With r2SCAN, we obtain for an O atom (bonded to 2 In and 2 Zn; 2.89 Å from the defect) at interstitial H (charge +1; as a hydroxyl; nearest metals Zn at 2.4 Å, In at 2.6 Å, Ga at 2.6 Å, In at 2.8 Å and In at 2.9 Å) in amorphous InGaZnO4 cooled from the melt at 270 K/ps (remark: not checked against measurements; a learned potential made the glass; without the cell's charged background, about 0.2 eV higher per unit of positive charge; with the core hole its sign may differ) an initial-state O 1s core-level shift (CLS) from the mean O binding energy in the defect-free film of 0.06 eV and an initial-state O 1s core-level binding energy shift relative to the same atom in the defect-free structure of 0.13 eV.